First-principles data

Within DFT (LDA), a neutral Ga antisite on the Sb site in Ca4GaSb (P4/mmm, tetragonal) (24-atom cell) is found to have a mean density of states in a window of roughly ±0.4 eV centred on EF of 0.667 states/eV per atom.
Within vdW-DF3-opt2, MoSi2-type Cr2Al is found to have a mean density of states in a window of roughly ±0.4 eV centred on EF of 0.785 states/eV per atom.
Ba substituting for Sr (18-fold site) in Sr5InAl8 (R-3m) (1 in 20) was studied in DFT-r2SCAN, where its mean density of states in a window of roughly ±0.4 eV centred on EF equals 0.420 states/eV per atom.
Zr4Sn2CN (P-3m1, trigonal) was studied in DFT-HSE06, where its mean density of states in a window of roughly ±0.4 eV centred on EF equals 0.331 states/eV per atom.